r2SCAN+U gives InCrO3 in R-3 an average frequency weighted by the In partial VDOS of 176 cm⁻¹, an average frequency weighted by the Cr partial VDOS of 317 cm⁻¹ and an average frequency weighted by the O partial VDOS of 460 cm⁻¹.
r²SCAN gives RbNaTiO3 in C2/c an average frequency weighted by the Rb partial VDOS of 87 cm⁻¹, an average frequency weighted by the Na partial VDOS of 220 cm⁻¹, an average frequency weighted by the Ti partial VDOS of 354 cm⁻¹ and an average frequency weighted by the O partial VDOS of 404 cm⁻¹.
r2SCAN+rVV10 predicts that Ag2ScAlTe4 in I-4 has an average frequency weighted by the Ag partial VDOS of 76 cm⁻¹, an average frequency weighted by the Sc partial VDOS of 208 cm⁻¹, an average frequency weighted by the Al partial VDOS of 276 cm⁻¹ and an average frequency weighted by the Te partial VDOS of 102 cm⁻¹.
r²SCAN predicts that BiMgRuO6 in P-31c has an average frequency weighted by the Bi partial VDOS of 135 cm⁻¹, an average frequency weighted by the Mg partial VDOS of 245 cm⁻¹, an average frequency weighted by the Ru partial VDOS of 263 cm⁻¹ and an average frequency weighted by the O partial VDOS of 430 cm⁻¹.